crystal & case & theory & remark & result \\
\hline
N adatom on clean Au(111) & 0.86 adsorbates per nm² & rev-vdW-DF2 & the same calculation in r2SCAN+rVV10 missed its lab check; the real surface's reconstruction is left out & adsorption energy (negative if bound) -2.78 eV; binding energy relative to ½ N$_2$ (negative = more stable than ½ N$_2$) 2.38 eV \\
CF2 adsorbed on fluorinated α-Al2O3(1-102), with 8.2 terminal F and 8.2 bridging F per nm² & coverage 0.82 per nm², intact & ωB97M-V//r2SCAN+rVV10 & not checked against measurements; the surface is metastable, as it has a lower form; a bond of the surface opens & adsorption energy (negative if bound) -1.47 eV \\
clean Pd(111) surface & O atom (bonded to Mo, and to Pd of the surface) of intact adsorbed MoO2Cl2, adsorbate coverage of 0.95 per nm² & RPBE ΔSCF on r2SCAN+rVV10 geometries & its lab check passed, but had no case like this; at best metastable, as a reacted form is lower & O 1s binding energy (referenced to the Fermi level, calibrated to one measured line) 529.83 eV \\
Ru(10-10) with 4.4 F per nm² on its terrace & etch step *RuF4 + *F → RuF5(g) (the Ru is an adatom, and takes F from the terrace), 0.92 nm² cell & r2SCAN+rVV10 & its electronic state is in doubt; other bonds change too; r2SCAN+rVV10's magnetism here may be an artefact & ruthenium-fluorine distance in the transition-state geometry, for the bond that forms 2.74 Å; Ru-F separation at the saddle point (bond broken in the reaction) 3.86 Å; lower bound on the magnitude of the transition-state imaginary frequency 172 1/cm \\
gaseous VCl2(NEt2) & name: dichloro(diethylamido)vanadium & ωB97M-V//ωB97X-D3(BJ) & not checked against measurements; a structure keeps a stray imaginary mode & adiabatic ionisation potential (AIP) 8.01 eV \\
alpha-quartz silica & complex of Si-site P and Si-site Sn, ground-state configuration in each charge state & r2SCAN & not checked against measurements & lowest eigenvalue of the elastic dipole tensor in charge state +1, with the Fermi level at the VBM (positive for lattice expansion) -3.8 eV; intermediate principal component of the defect elastic dipole in charge state +1, Fermi energy at the valence-band maximum, positive for a defect that expands the host 2.5 eV; P$_1$ in the +1 charge state for E$_F$ = E$_v$ (elastic dipole principal values ordered P$_1$ ≥ P$_2$ ≥ P$_3$, positive for dilatation of the crystal) 3.8 eV \\
aqueous-phase Si–N bond breaking by H$_3$PO$_4$ in silicon nitride modeled by the Si(OH)$_3$-NHSiH$_3$ cluster & associative attack at 1 molar etchant, with 4 more water molecules included explicitly & ωB97M-V/C-PCM//B3LYP-D4 & this method missed its lab check; ωB97M-V's Si-N barriers are far below those from measured etch rates & largest free energy barrier at 25 °C measured from the reactants or any preceding minimum 37.0 kJ/mol; lg(k/s⁻¹) per bond from Eyring theory at 25 °C and c(etchant) = 1 mol/L 6.3 \\
antipolar orthorhombic Pbca HfO$_2$ with cation fractions of 3.12% calcium and 3.12% tungsten & no applied stress, one SQS realization with cell contents Hf$_{30}$CaWO$_{64}$ & r2SCAN+rVV10 & - & effective number of nearest neighbors of Ca 6.8; mean interatomic distance from Ca to its bonded neighbors 2.296 Å; effective number of nearest neighbors of Hf 6.8; mean interatomic distance from Hf to its bonded neighbors 2.132 Å; effective number of nearest neighbors of W 6.6; mean interatomic distance from W to its bonded neighbors 1.982 Å \\
amorphous Ta$_3$N$_5$ with one added Sn atom & q = +3, E$_F$ = E$_g$/2 above the VBM, average of the lowest-energy sites of all cells & PBEsol on r2SCAN geometries & not checked against measurements; a learned potential made the glass; charge or spin leaves the guest in some cells & formation energy in the Sn-rich limit (bulk Sn reference) -1.08 eV; E$_{sol}$ (ref. free Sn atom) -4.64 eV \\
diffusion of the pair of substitutional Ti and a vacancy on Al sites along the Σ5 (310)[001] symmetric tilt grain boundary in CsCl-type IrAl & - & r2SCAN & not checked against measurements & diffusion barrier along [001] 2.30 eV; diffusion barrier along [1-30] 4.57 eV; lowest-direction migration energy relative to bulk -1.38 eV; migration barrier in the easiest direction minus the bulk's, plus the segregation energy -1.71 eV \\
Fe substituting for Ti with an associated O vacancy at the (110) 180° domain wall in the tetragonal phase of PbTiO$_3$ & with the a and b lattice parameters set to those of SrTiO$_3$, net charge +1, defect at (0.5, 0.5, 0.5) and (0.5, 0.5, 0) in non-polar parent-cell coordinates, 91 Å² wall area per defect & r2SCAN on r2SCAN+rVV10 geometries & not checked against measurements; uncorrected for its images' field, which can attract the wall & magnitude of ΔE between the domains on either side of the wall 0.322 eV \\
magnesium oxide & complex of Mg-site B and Mg-site Ti, charge -1, spin 1, about Cs symmetry, nucleus: O with 5 Mg at 1.96 to 2.07 Å, 3.68 Å from the atom with the most spin, mean of 2 alike & HSE06 & - & ¹⁷O HFC principal value A$_{ii}$ (lowest in magnitude) -7.14 MHz; intermediate-magnitude principal value of the ¹⁷O hyperfine tensor -7.39 MHz; largest-magnitude principal value of the ¹⁷O hyperfine tensor -12.5 MHz; A$_{iso}$^core(¹⁷O) 1.17 MHz \\